Computed values

r²SCAN gives Cu3TaTe2S2 in Cmm2, orthorhombic (at 600 kelvin) a third-order force as a percentage of the second-order force for classical thermal displacements of 27, a four-phonon percentage of the total scattering rate of heat-carrying phonons of 18 and a percentage contribution of tunneling to thermal conductivity of 3.